DFT results

| formula | system | method | remark | result |
|---|---|---|---|---|
| bare (110)-oriented molybdenum surface | ordered monolayer of the thiol C12H23F3S (R-SH → RS* + ½ H2, R = 12,12,12-trifluorododecyl), 3.58 molecules per nm², 1 per cell | BEEF-vdW on rev-vdW-DF2 geometries | this kind of calculation missed its lab check; such changes were mostly too negative | ΔWF upon coating -0.66 eV |
| clean (0001) facet of α-phase Al2O3 | ordered monolayer of the thiol C11H25NS (R-SH → RS* + H*, R = 11-aminoundecyl, H* on a surface anion), 2.56 molecules per nm², 1 per cell | optB88-vdW on rev-vdW-DF2 geometries | this kind of calculation missed its lab check; such changes were mostly too negative | coating-induced vacuum level shift without band bending -0.20 eV |